DFT results

Crystal & Case & Theory & Lower end of the Ru–Ru bond-length range [Å] & Length of the longest ruthenium–ruthenium bond [Å] & Ru–Cl(ads) bond length [Å] \\
\hline
adsorbate-free Ru(0001) & surface Ru atom (bonded to 9 Ru, and to Cl of the adsorbate; level with the adsorbate-free surface's top heavy atom; one of 3 alike) beside adsorbed atomic Cl, coverage = 0.99/nm2 & r2SCAN+rVV10 & 2.59 & 2.73 & 2.47 \\